First-principles data

AlI3 adsorbed on Mo(111) / r²SCAN+rVV10//rev-vdW-DF2 (remark: the same calculation in rev-vdW-DF2 missed its lab check on binding energies) / harmonic Gibbs free energy of adsorption at 10 Pa and 200 °C -3.73 eV / harmonic Gibbs free energy of adsorption at 10 Pa and 300 °C -3.46 eV / harmonic Gibbs free energy of adsorption at 10 Pa and 400 °C -3.20 eV
CH$_{3}$CH$_{2}$CHCH$_{2}$ on the (0001) surface of ruthenium / optB88-vdW//rev-vdW-DF2 (remark: the same calculation in rev-vdW-DF2 missed its lab check on binding energies) / harmonic Gibbs free energy of adsorption at 10 Pa and 200 °C -0.19 eV / harmonic Gibbs free energy of adsorption at 10 Pa and 300 °C 0.09 eV / harmonic Gibbs free energy of adsorption at 10 Pa and 400 °C 0.36 eV
Al(N(CH$_{3}$)$_{2}$)2F surface species on the Al-terminated (110) facet of Al$_{3}$Ta / rev-vdW-DF2 (remark: this method missed its lab check on binding energies) / harmonic Gibbs free energy of adsorption at 10 Pa and 200 °C -1.52 eV / harmonic Gibbs free energy of adsorption at 10 Pa and 300 °C -1.20 eV / harmonic Gibbs free energy of adsorption at 10 Pa and 400 °C -0.88 eV
AlCl3 adsorbed on Al/Ni-terminated NiAl(110) / rev-vdW-DF2 (remark: this method missed its lab check on binding energies) / harmonic Gibbs free energy of adsorption at 10 Pa and 200 °C -0.45 eV / harmonic Gibbs free energy of adsorption at 10 Pa and 300 °C -0.20 eV / harmonic Gibbs free energy of adsorption at 10 Pa and 400 °C 0.04 eV